{"compound": "ordered PdSi₀.₇₅Ge₀.₂₅", "space_group": "Pm", "method": "PET-OMAD-S (machine-learned potential)", "bulk modulus B_0 [GPa]": 153}